First-principles data

scission of the B–O bond in the borosilicate glass model cluster B(OH)2-OSi(OH)3 by aqueous NH2O⁻, microsolvated by 3 extra waters, 1 mol/L etchant, associative route by PBE0-D3(BJ)/SMD//B3LYP-D4 (remark: this method missed its lab check) -> Gibbs energy barrier at 25 °C (largest rise from the reactants or any minimum reached first) 48.9 kJ/mol, log10 of the Eyring rate per bond in s⁻¹ (25 °C, 1 mol/L of etchant) 4.2
HCl attack on a Sc(OH)F(H2O)-OSc(OH)2(H2O) cluster representing Sc2O3 with Sc–O bond rupture in aqueous medium, 3 additional explicit water molecules, 1 M preassociated etchant, incoming ligand binds to the metal first by PBE0-D3(BJ)/SMD//B3LYP-D4 (remark: this method missed its lab check; the metal has fewer neighbors than in many solids, so may react far more easily than its film; the metal may hold too few waters; ωB97M-V's barriers on metals are below measured ones; forms with a further bridge, which can be much lower, were left out) -> Gibbs energy barrier at 25 °C (largest rise from the reactants or any minimum reached first) 50.0 kJ/mol, log10 of the Eyring rate per bond in s⁻¹ (25 °C, 1 mol/L of preassociated etchant) 4.0
Si-N cleavage by F⁻(aq) + NH4⁺(aq) in Si(OH)3-N(SiH3)2 (SiN cluster model), microsolvated by 3 additional H2O, c(preassociated etchant) = 1 mol/L, associative path by r2SCAN-D4/SMD//B3LYP-D4 (remark: this method missed its lab check; ωB97M-V's Si-N barriers are far below those from measured etch rates) -> Gibbs energy barrier at 25 °C (largest rise from the reactants or any minimum reached first) 48.8 kJ/mol, log10 of the Eyring rate per bond in s⁻¹ (25 °C, 1 mol/L of preassociated etchant) 4.2
the aqueous cleavage of the Si-O bond of Si(CH3)2(OSi(CH3)3)-OSi(CH3)3 by acid hydrolysis with H3O⁺, 3 further explicit waters, etchant at 1 mol/L, an alternative to the lowest path found, associative path by PBE0-D3(BJ)/SMD//B3LYP-D4 (remark: this method missed its lab check; probably too high, as the hydronium must stay beside the bond) -> Gibbs energy barrier at 25 °C (largest rise from the reactants or any minimum reached first) 96.1 kJ/mol
aqueous cleavage of the B-N bond of B(NH2)(OH)-NHB(NH2)2 (a cluster model of boron nitride) by acid hydrolysis with H3O⁺, microsolvated by 3 extra waters, 1 mol/L etchant, associative route by PBE0-D3(BJ)/SMD//B3LYP-D4 (remark: this method missed its lab check; probably overstates the barrier, as another protonated group would leave first) -> Gibbs energy barrier at 25 °C (largest rise from the reactants or any minimum reached first) 38.7 kJ/mol, log10 of the Eyring rate per bond in s⁻¹ (25 °C, 1 mol/L of etchant) 6.0
aqueous oxidation of the Si-Si bond of SiF-Si at a corner of a ten-atom cage cut from silicon and capped with H, as on a (111) face (a cluster model of silicon) by H2O2, extra explicit H2O: 3, etchant: 1 mol/L, reaction type: multistep oxidation by LC-ωPBE-D3(BJ)/SMD//B3LYP-D4 (remark: this method missed its lab check) -> Gibbs energy barrier at 25 °C (largest rise from the reactants or any minimum reached first) 105.4 kJ/mol, log10 of the Eyring rate per bond in s⁻¹ (25 °C, 1 mol/L of etchant) -5.7
aqueous-phase oxidation of Ge(SiH3)(OH)2-SiH3 (a model cluster for SiGe) with H2O2 at the Ge-Si bond, extra explicit H2O: 2, etchant: 1 mol/L, reaction type: multistep oxidation by r2SCAN-D4/SMD//B3LYP-D4 (remark: this method missed its lab check; ωB97M-V's barriers for Ge and SiGe are far above those from measured etch rates) -> Gibbs energy barrier at 25 °C (largest rise from the reactants or any minimum reached first) 67.4 kJ/mol, log10 of the Eyring rate per bond in s⁻¹ (25 °C, 1 mol/L of etchant) 1.0
Si(OH)3-OH(aq) hydrolysis via Si–O scission, microsolvated by 3 additional waters, in pure water, associative channel by DLPNO-CCSD(T)/CBS//B3LYP-D4 plus ωB97M-V/SMD solvation (remark: this method missed its lab check) -> Gibbs energy barrier at 25 °C (largest rise from the reactants or any minimum reached first) 101.2 kJ/mol, log10 of the Eyring rate per bond in s⁻¹ (25 °C, in pure water) -4.9
reaction of aqueous HF plus H3O⁺ that breaks the Zr–N bond in a ZrF3-NHZr(OH)3 cluster representing the oxidized surface of zirconium nitride, 3 additional explicit water molecules, 1 M preassociated etchant, incoming ligand binds to the metal first by r2SCAN-D4/SMD//B3LYP-D4 (remark: this method missed its lab check; the metal has fewer neighbors than in many solids, so may react far more easily than its film; the metal may hold too few waters; ωB97M-V's barriers on metals are below measured ones; forms with a further bridge, which can be much lower, were left out) -> Gibbs energy barrier at 25 °C (largest rise from the reactants or any minimum reached first) 60.8 kJ/mol, log10 of the Eyring rate per bond in s⁻¹ (25 °C, 1 mol/L of preassociated etchant) 2.1
the aqueous oxidation of the Si-H bond of Si(GeH3)(OH)2-H (a cluster model of SiGe) by H2O2, 3 further explicit waters, etchant at 1 mol/L, multistep oxidation by PBE0-D3(BJ)/SMD//B3LYP-D4 (remark: this method missed its lab check) -> Gibbs energy barrier at 25 °C (largest rise from the reactants or any minimum reached first) 101.4 kJ/mol, log10 of the Eyring rate per bond in s⁻¹ (25 °C, 1 mol/L of etchant) -5.0
Si–C bond cleavage in the SiC or SiCO cluster model Si(OH)3-CH2SiH3 by OH⁻ in aqueous solution, microsolvated by 6 extra waters, 1 mol/L etchant, associative route by LC-ωPBE-D3(BJ)/SMD//B3LYP-D4 (remark: this method missed its lab check; B3LYP-D4 and ωB97M-V disagree, so the saddle may be misplaced) -> Gibbs energy barrier at 25 °C (largest rise from the reactants or any minimum reached first) 124.5 kJ/mol, log10 of the Eyring rate per bond in s⁻¹ (25 °C, 1 mol/L of etchant) -9.0
Si–O bond scission in aqueous Si(OSiH3)F2-OSiH3, a molecular model of SiO2, by H2O with the aid of HF, plus 3 explicit H2O, etchant conc. 1 M, proceeding associatively on a path other than the lowest found by LC-ωPBE-D3(BJ)/SMD//B3LYP-D4 (remark: this method missed its lab check) -> Gibbs energy barrier at 25 °C (largest rise from the reactants or any minimum reached first) 64.0 kJ/mol
Si-O bond breaking by acid hydrolysis (H3O⁺, aqueous) in the Si(CH3)(OH)2-OSi(OH)3 cluster model of a low-dielectric-constant organosilicate, microsolvated by 3 extra waters, 1 mol/L etchant, associative route by ωB97M-V/C-PCM//B3LYP-D4 (remark: this method missed its lab check; probably too high, as the hydronium must stay beside the bond) -> Gibbs energy barrier at 25 °C (largest rise from the reactants or any minimum reached first) 98.8 kJ/mol, log10 of the Eyring rate per bond in s⁻¹ (25 °C, 1 mol/L of etchant) -4.5
aqueous cleavage of the In-O bond of In(OH)2(H2O)-OGa(OH)2(H2O) (a cluster model of an oxide of In, Ga, Zn or Sn, such as IGZO or ITO) by H2O2 (keeping its O-O bond), with 3 extra explicit water molecules and 1 M etchant, route where the new group first attaches to the metal by PBE0-D3(BJ)/SMD//B3LYP-D4 (remark: this method missed its lab check; the metal has fewer neighbors than in many solids, so may react far more easily than its film; the metal may hold too few waters; ωB97M-V's barriers on metals are below measured ones; forms with a further bridge, which can be much lower, were left out) -> Gibbs energy barrier at 25 °C (largest rise from the reactants or any minimum reached first) 40.7 kJ/mol, log10 of the Eyring rate per bond in s⁻¹ (25 °C, 1 mol/L of etchant) 5.7
Si-O bond breaking by H3PO4 in the water-solvated Si(OSiH3)2(CH3)-OSiH3 cluster model of a low-permittivity organosilicate, microsolvated by 3 extra waters, 1 mol/L etchant, associative route by PBE0-D3(BJ)/SMD//B3LYP-D4 (remark: this method missed its lab check) -> Gibbs energy barrier at 25 °C (largest rise from the reactants or any minimum reached first) 87.6 kJ/mol, log10 of the Eyring rate per bond in s⁻¹ (25 °C, 1 mol/L of etchant) -2.6
the aqueous cleavage of the Si-H bond of Si(SiH3)(SnH3)(OH)-H (a cluster model of SiGeSn) by HF, 3 further explicit waters, etchant at 1 mol/L, associative path by PBE0-D3(BJ)/SMD//B3LYP-D4 (remark: this method missed its lab check) -> Gibbs energy barrier at 25 °C (largest rise from the reactants or any minimum reached first) 60.5 kJ/mol, log10 of the Eyring rate per bond in s⁻¹ (25 °C, 1 mol/L of etchant) 2.2
scission of the Si-N bond of Si(NH2)2F-NHSiH3 (a Si3N4 model cluster) by HF2⁻ in aqueous solution, microsolvated by 6 extra waters, 1 mol/L etchant, associative route by PBE0-D3(BJ)/SMD//B3LYP-D4 (remark: this method missed its lab check; probably overstates the barrier, as another protonated group would leave first; ωB97M-V's Si-N barriers are far below those from measured etch rates) -> Gibbs energy barrier at 25 °C (largest rise from the reactants or any minimum reached first) 46.6 kJ/mol, log10 of the Eyring rate per bond in s⁻¹ (25 °C, 1 mol/L of etchant) 4.6
cleavage of the Si–O bond in the Ti silicate model cluster Si(OH)3-OTi(OH)3 by aqueous HF, microsolvated by 3 extra waters, 1 mol/L etchant, associative route by ωB97M-V/C-PCM//B3LYP-D4 (remark: this method missed its lab check; the metal has fewer neighbors than in many solids, so may react far more easily than its film; the metal may hold too few waters; forms with a further bridge, which can be much lower, were left out) -> Gibbs energy barrier at 25 °C (largest rise from the reactants or any minimum reached first) 54.1 kJ/mol, log10 of the Eyring rate per bond in s⁻¹ (25 °C, 1 mol/L of etchant) 3.3
H2PO4⁻-assisted hydrolysis of the Si–N bond in Si(NHSiH3)2F-NHSiH3 (a silicon nitride cluster model) in aqueous solution, plus 3 explicit H2O, etchant conc. 1 M, proceeding associatively on a path other than the lowest found by LC-ωPBE-D3(BJ)/SMD//B3LYP-D4 (remark: this method missed its lab check; ωB97M-V's Si-N barriers are far below those from measured etch rates) -> Gibbs energy barrier at 25 °C (largest rise from the reactants or any minimum reached first) 44.3 kJ/mol
water attack on cluster-modeled SiO2 (SiF3-OSi(OSiH3)3) with Si-O bond rupture in aqueous solution, microsolvated by 3 additional waters, in pure water, associative channel by ωB97M-V/C-PCM//B3LYP-D4 (remark: this method missed its lab check) -> Gibbs energy barrier at 25 °C (largest rise from the reactants or any minimum reached first) 42.8 kJ/mol, log10 of the Eyring rate per bond in s⁻¹ (25 °C, in pure water) 5.3
the aqueous cleavage of the Si-O bond of Si(OH)3-OAl(OH)2(H2O) (a cluster model of a silicate of Al) by OH⁻, 3 further explicit waters, etchant at 1 mol/L, associative path by r2SCAN-D4/SMD//B3LYP-D4 (remark: this method missed its lab check; the metal has fewer neighbors than in many solids, so may react far more easily than its film; the metal may hold too few waters; forms with a further bridge, which can be much lower, were left out) -> Gibbs energy barrier at 25 °C (largest rise from the reactants or any minimum reached first) 107.3 kJ/mol, log10 of the Eyring rate per bond in s⁻¹ (25 °C, 1 mol/L of etchant) -6.0
the aqueous cleavage of the Si-C bond of Si(OH)3-CH2SiH3 (a cluster model of SiC or SiCO) by water, 4 further explicit waters, in pure water, an alternative to the lowest path found, dissociative path by ωB97M-V/C-PCM//B3LYP-D4 (remark: this method missed its lab check; rough, as a constrained structure stands in for a saddle) -> Gibbs energy barrier at 25 °C (largest rise from the reactants or any minimum reached first) 211.9 kJ/mol
HCl attack on a Si(OH)3-OSi(OH)3 cluster representing SiO2 with Si–O bond rupture in aqueous medium, microsolvated by 3 additional H2O, c(preassociated etchant) = 1 mol/L, associative path by LC-ωPBE-D3(BJ)/SMD//B3LYP-D4 (remark: this method missed its lab check) -> Gibbs energy barrier at 25 °C (largest rise from the reactants or any minimum reached first) 82.5 kJ/mol, log10 of the Eyring rate per bond in s⁻¹ (25 °C, 1 mol/L of preassociated etchant) -1.7
cleavage of the Ge–Cl bond in Ge(OH)3-Cl by aqueous HF, microsolvated by 3 extra waters, 1 mol/L etchant, associative route by r2SCAN-D4/SMD//B3LYP-D4 (remark: this method missed its lab check) -> Gibbs energy barrier at 25 °C (largest rise from the reactants or any minimum reached first) 25.6 kJ/mol, log10 of the Eyring rate per bond in s⁻¹ (25 °C, 1 mol/L of etchant) 8.3